Calculated properties

When In3Mg3Pt2Rh in #189 is calculated with DFT (r2SCAN), the C11 is 158 GPa, the C12 is 104 GPa, the C13 is 90.1 GPa, the C33 is 71.5 GPa and the C44 is 47.0 GPa.

We ran DFT (r2SCAN) on Na3Ba(O2)4 in I4/mmm and found that its C_abs/V of a small sphere in water (400–700 nm) is 0.26 μm²/μm³ and its C_abs/V of a small sphere in water (700–1350 nm) is 31 μm²/μm³.

We ran DFT (r2SCAN) on La2AgAu4Ge3 in P-4m2 and found that its EFG V_zz (La) is 2.94 ×10²¹ V/m², its lanthanum electric field gradient (EFG) asymmetry parameter is 0.18, its size of the La NMR quadrupolar coupling C_Q is 14.7 MHz, its highest La NQR frequency is 3.13 MHz, its EFG V_zz (Ag) is 5.49 ×10²¹ V/m² and its silver electric field gradient (EFG) asymmetry parameter is 0.00.

When BiBr6CsCu in #1 is calculated with r2SCAN+U+rVV10, the cell volume per atom is 33.3 Å³ per atom.

We ran DFT (r2SCAN) on Rh2TiZr3 in #99 and found that its cell volume per atom is 18.3 Å³ per atom.

We ran DFT (r2SCAN) on AuIn4Ni2 in #166 and found that its E_form is -0.17 eV per atom.

When CsNaTiBr6 in P312 is calculated with r2SCAN+rVV10, the EFG V_zz (Cs) is -4.81 ×10²¹ V/m², the cesium electric field gradient (EFG) asymmetry parameter is 0.00, the size of the Cs NMR quadrupolar coupling C_Q is 0.399 MHz, the highest Cs NQR frequency is 0.085 MHz, the EFG V_zz (Na) is 0.24 ×10²¹ V/m² and the sodium electric field gradient (EFG) asymmetry parameter is 0.00.

When Br6CeFr2Na in #225 is calculated with r2SCAN+U, the splitting between the top valence band and the next same-spin band is 1.44 eV and the ΔE to VB top of opposite spin is 1.45 eV.

When NiSe2V in #14 is calculated with r2SCAN+rVV10, the average Bader volume of Ni is 11.6 Å3, the average Bader volume of V is 10.1 Å3 and the average Bader volume of Se is 25.6 Å3.

When Ni6SnSb in Pmm2 is calculated with DFT (r2SCAN), the unscreened Drude ħω_p is 4.75 eV, the lowest principal unscreened plasma frequency is 3.91 eV, the energy of the lowest plasmon mode is 17.16 eV, the plasmonic figure of merit −ε′/ε″ at 633 nm is 0.39, the solar absorptivity of the opaque material is 40 % and the T_lum (film thickness 10 nm) is 34 %.

We ran DFT (r2SCAN) on InIrRhZr in #119 and found that its shear modulus G is 86.8 GPa, its E-modulus is 227 GPa, its transverse contraction ratio is 0.31, its mass density is 12.2 g/cm3, its B is 197 GPa and its universal anisotropy is 0.37.

When As2Cl3La4 in #164 is calculated with r2SCAN+rVV10, the first-neighbor distance r(La–Cl) is 2.96 Å and the first-neighbor distance r(La–As) is 2.99 Å.

We ran r2SCAN+rVV10 on BiCsP2S6 in #4 and found that its C11 is 39.5 GPa, its C12 is 8.1 GPa, its C13 is 14.9 GPa, its C22 is 30.9 GPa, its C23 is 13.3 GPa and its C33 is 29.0 GPa.

When BiDy2K3Te6 in #12 is calculated with hybrid DFT (HSE06) (remark: 4f levels left out), the calculated direct gap E_g^dir is 2.95 eV.

We ran r2SCAN+rVV10 on Ac2CaInN in #123 and found that its density of states at the Fermi energy is 0.18 per eV per atom.

We ran r2SCAN+rVV10 on W3MoTe2Se4S2 in P3m1 and found that its W 5d orbital occupancy per atom is 5.1, its centre of gravity of the occupied W 5d states with respect to the Fermi energy is -3.10 eV, its Mo 4d orbital occupancy per atom is 5.1, its centre of gravity of the occupied Mo 4d states with respect to the Fermi energy is -4.01 eV, its Te 5s orbital occupancy per atom is 1.8 and its centre of gravity of the occupied Te 5s states with respect to the Fermi energy is -11.45 eV.

When IrO2 in #136 is calculated with DFT (r2SCAN), the real part of the dielectric constant at a wavelength of 633 nm is 0.36 and the imaginary permittivity ε″ at 633 nm is 3.2.

We ran DFT (r2SCAN) on AlCuSc in #74 and found that its E_form is -0.46 eV per atom.

We ran r2SCAN+rVV10 shifted to the HSE06 gap on C12H6N4O2S2 in #14 and found that its refractive index at 589 nm in a direction 33° from the a axis is 1.60, its refractive index at 589 nm at 39° to the c axis is 2.18 and its index of refraction along b at a wavelength of 589 nm is 2.66.

We ran hybrid DFT (HSE06) on MgO8V4 in #6 and found that its max abs(m) in V atomic spheres is 1.51 μ_B.

When B2Br4Cl2 in #6 is calculated with hybrid DFT (HSE06), the calculated band-gap energy is 4.85 eV.

When Al2Ba3Te6 in #15 is calculated with r2SCAN+rVV10, the bulk modulus K is 26 GPa.

When InOY3 in #129 is calculated with DFT (r2SCAN), the Bader partial charge averaged over In sites is -2.11 e and the Bader partial charge averaged over O sites is -1.55 e.

We ran DFT (r2SCAN) on F8GdLi2Tm in #82 (remark: 4f levels left out) and found that its calculated direct gap E_g^dir is 6.94 eV.

When C2TeY4 in #166 is calculated with r2SCAN+rVV10, the Bader partial charge averaged over Y sites is 1.52 e, the Bader partial charge averaged over C sites is -2.37 e and the Bader partial charge averaged over Te sites is -1.33 e.

When HfP2Yb in #166 is calculated with DFT (r2SCAN), the calculated energy gap including spin-orbit interaction is 0.00 eV.

We ran r2SCAN+rVV10 on C7H12Ag3N3O6S in #2 and found that its bulk modulus K is 33 GPa.

When TlCrP2Se7 in C2 is calculated with r2SCAN+rVV10, the largest magnetic moment from the spin density integrated over an atomic sphere is 2.84 μ_B.

We ran DFT (r2SCAN) on O8PdRbS2 in #2 and found that its magnetic moment at the Pd site is 0.37 μ_B.

We ran r2SCAN+rVV10 on AsGe2La6Se3 in #12 (remark: metallic, and in good metals electrons carry most of the heat) and found that its bulk/shear modulus ratio is 1.68, its longitudinal sound velocity v_L is 4.47 km s⁻¹, its v_t is 2.57 km s⁻¹, its mean acoustic wave velocity is 2.86 km s⁻¹, its Debye temperature is 275 K and its minimum phonon thermal conductivity is 0.56 W/m-K.

When CuLa4Ni3 in #25 is calculated with DFT (r2SCAN), the C_abs/V of a small sphere in water (400–700 nm) is 17 μm²/μm³ and the C_abs/V of a small sphere in water (700–1350 nm) is 5.4 μm²/μm³.

We ran r2SCAN+rVV10 on K3NpSb2Te6 in C2/m and found that its magnitude of m_s(Np) with SOC is 3.70 μ_B.